First-principles data

When NaCdSbS3 in C2/c is calculated with r²SCAN+rVV10, the bulk modulus K is 29 GPa.
When CdMnTeO6 in P312 is calculated with r²SCAN+U, the bulk modulus K is 135 GPa.
When Ho6P5 in C2/m is calculated with r²SCAN+rVV10, the bulk modulus K is 84 GPa.
When Ca5Sb2Te2 in C2/m is calculated with r²SCAN+rVV10, the bulk modulus K is 31 GPa.
We ran r²SCAN+rVV10 on InSiS3 in R-3 and found that its bulk modulus K is 37 GPa.
We ran r2SCAN on PrMg2Cu9 in P63/mmc and found that its bulk modulus K is 108 GPa.
When KAgTeS3 in P21/c is calculated with r²SCAN+rVV10, the bulk modulus K is 21 GPa.
We ran r²SCAN+U on In11VMo12O48 in Cmmm and found that its bulk modulus K is 210 GPa.